Simulation summary

GaAlSe₂ in I4/mcm by GGA-PBEsol (remark: without LO-TO splitting) → highest zone-center phonon frequency 403 cm⁻¹
TiRhCoSn in R3m by GGA-PBEsol → net magnetic moment 0.0 μB per atom
TiPd₂Ag₄ in C2/m, uniaxially strained by +0.5% along [010] by r²SCAN → lattice constant a 9.532 Å, lattice constant b 3.744 Å, lattice constant c 6.448 Å, density 10.05 g/cm³, mean distance to the nearest neighbour 2.718 Å, shortest distance from Pd to its first shell of neighbours 2.655 Å
Ag5FI4 in I4/mmm by r²SCAN → volume 28 Å³ per atom
Mn₂Ni₉Sb in P4/mmm by GGA-PBEsol → lattice constant a 3.584 Å, lattice constant c 10.61 Å, density 9.261 g/cm³, mean distance to the nearest neighbour 2.478 Å
ZrGe2Si3N8 in Cc by r²SCAN → volume 12 Å³ per atom
Fe₂Mn in C2/m by LDA (remark: doubtful: it includes the strain energy of another functional's geometry) → formation energy 0.0 eV per atom
SnGe₂SiSe₈ in P4̄ by LAK (remark: doubtful: it includes the strain energy of another functional's geometry) → formation energy -0.4 eV per atom